Calculated properties

Crystal  Symmetry  Case  Method  Result  experimental value
Ag7Co  I4/mmm, tetragonal  -  SevenNet-0 (machine-learned potential)  formation enthalpy 0.19 eV/atom  -
γ-TiAl  P4/mmm  +1.5% shear strain between [110] and [001]  HSE03  calculated energy gap 0.00 eV  unstrained TiAl (phase not stated): band gap = 0 eV (metallic, no gap)
C2H18CdN2O12S2  P-1, triclinic  -  HSE06+D3(BJ)  calculated Eg^dir 6.577 eV  -
SrPdH6  R-3m  -  DFT-PBEsol  formation enthalpy -0.32 eV/atom  -